Computed values

Within ωB97X-D3(BJ), gaseous MoO2H⁻ (triplet, anion of: hydridodioxomolybdenum) is found to have a Hirshfeld charge on the Mo atom of 0.34 e, a Hirshfeld charge on each O atom of -0.55 e, a Hirshfeld charge on the H atom of -0.24 e, a Hirshfeld spin population on the Mo atom of 1.90, a Hirshfeld spin population on each O atom of 0.04 and a Hirshfeld spin population on the H atom of 0.03.
a single gas-phase pair of neutral F and V atoms (head-on approach along the lowest potential curve found, at the stated c.m. energy) was studied in scalar-relativistic PBE0 (remark: not checked against measurements), where its distance of closest approach (at 1 eV) equals 1.302 Å, its distance of closest approach (at 3 eV) equals 1.256 Å, its distance of closest approach (at 10 eV) equals 1.146 Å, its distance of closest approach (at 30 eV) equals 0.979 Å, its distance of closest approach (at 100 eV) equals 0.752 Å and its distance of closest approach (at 300 eV) equals 0.567 Å.
Within rev-vdW-DF2, CH₃C(CH₂)C(CH₂)(CH₃)O* + O* → CH₃C(CH)C(CH₂)(CH₃)O* + OH* on Ru(0001) (remark: not checked against measurements) is found to have a reaction energy (each species adsorbed separately) of 0.41 eV.
Within rev-vdW-DF2, the reaction IrCp(CO)2* + H* → Ir(CO)2* + CpH* on Ir(111) (remark: the saddle is only one stage's, and another may be higher; a lower path, on which other bonds change too, may exist; DFT didn't follow the whole path) is found to have a Ir-C distance in the transition state (breaking bond) of 2.18 Å, a C-H distance in the transition state (forming bond) of 1.62 Å, a magnitude of the transition state's imaginary frequency (rigid slab) of 821 cm-1, a net Bader charge on the adsorbate in the transition state of -0.07 e and a zero-point correction to the forward barrier of -0.08 eV.
Within LDA, tetragonal P42/nmc HfO₂ with Y substituting 6.25% of the cation sites and charge-compensating vacancies on 1.56% of the O sites (εxx = εyy = -3% referred to the polar phase's (111) plane, this phase's own lowest-energy orientation, one SQS realization, Hf₃₀Y₂O₆₃) (remark: not checked against measurements; the tetragonal cell is distorted, and is tetragonal only on average) is found to have a mean optical permittivity of 4.96.
Within r²SCAN, the Σ59 (553)[1-10] symmetric tilt grain boundary in CsCl-type NiAl (remark: not checked against measurements) is found to have a work of separation of 3.21 J/m².
oxygen vacancy near the a-Al₂O₃/a-InGaZn₄O₇ interface (5.2 Å into the amorphous Al2O3 from interface 1, total charge +2, reaction: H in the O vacancy + H on a nearby anion → the vacancy + H2) was studied in HSE06 (remark: one path at one site in one model; an end point may not be fully relaxed; may include a change elsewhere in the stack; more than one step, with one saddle converged; the path dips below its end; the products have a lower arrangement; not checked against measurements), where its reverse barrier equals 0.22 eV.
Si–N bond scission in Si(CH₃)₃-NHSiH₃, a molecular model of SiCN, via acidic hydrolysis with H₃O⁺ in water (3 extra explicit H2O, [etchant] = 1 M, associative pathway) was studied in ωB97M-V/C-PCM//B3LYP-D4 (remark: this method missed its lab check; ωB97M-V's Si-N barriers are far below those from measured etch rates), where its Gibbs energy barrier at 25 °C (largest rise from the reactants or any minimum reached first) equals 31.3 kJ/mol and its log10 of the Eyring rate per bond in s⁻¹ (25 °C, 1 mol/L of etchant) equals 7.3.
Within transition-state theory with Eckart tunneling on ωB97M-V//ωB97X-D3(BJ), the gas-phase reaction SiCl3(CH2CH2CH3) + cyclo[OSiH2OSiH2] → SiCl2(CH2CH2CH3)(OSiH2OSiH2Cl) (second reactant: a molecular model of a siloxane ring of two Si; surface modeled: silica) (remark: not checked against measurements) is found to have a log10 of the rate constant in cm³ molecule⁻¹ s⁻¹ (100 °C, high-pressure limit) of -19.8, a log10 of the rate constant in cm³ molecule⁻¹ s⁻¹ (200 °C, high-pressure limit) of -18.9, a log10 of the rate constant in cm³ molecule⁻¹ s⁻¹ (300 °C, high-pressure limit) of -18.3 and a log10 of the rate constant in cm³ molecule⁻¹ s⁻¹ (400 °C, high-pressure limit) of -17.8.
O₃/H:4H-SiC(0001), with each top-layer Si bonded to a single H (coverage 1.02 per nm², reacted: split into OH (with H from the surface, on Si) and O2H (with H from the surface, on Si), 1 O-O bond opened) was studied in rev-vdW-DF2//r2SCAN+rVV10 (remark: not checked against measurements; other products may be lower), where its reactive adsorption energy from the gas (negative if exothermic) equals -6.97 eV.
orthorhombic Y₃Zn₁₁ in Immm, #71 (r2SCAN-optimized geometry with lattice parameters a < b < c) was studied in r2SCAN with spin–orbit coupling, where its ballistic conductance per area (across the (001) plane) equals 0.410 ×10¹⁵ S/m², its ballistic conductance per area (across the (100) plane) equals 0.569 ×10¹⁵ S/m², its ballistic conductance per area (across the (010) plane) equals 0.385 ×10¹⁵ S/m², its ballistic conductance per area (across the (110) plane) equals 0.546 ×10¹⁵ S/m², its ballistic conductance per area (across the (101) plane) equals 0.559 ×10¹⁵ S/m² and its ballistic conductance per area (across the (011) plane) equals 0.409 ×10¹⁵ S/m².
A C atom (in C7H20HfN3; bonded to 3 H and N; one of 3 alike) of the adsorbed product of the step O-Hf(NEtMe)3* + MeNH2 → O-Hf(NHMe)(NEtMe)2* + HNEtMe (earlier: Hf(NEtMe)4 binds at O-H and loses NEtMe as HNEtMe) on hydroxylated α-cristobalite SiO₂(101) (single silanols, 4.9 OH/nm²) (areal coverage of 0.61 per square nanometer) was studied in HSE06 ΔSCF on r2SCAN+rVV10 geometries (remark: not checked against measurements; the product may have lower forms), where its core-level C 1s binding-energy shift (relative to C bonded to 3 H and N in gaseous MeNH2) equals -0.75 eV.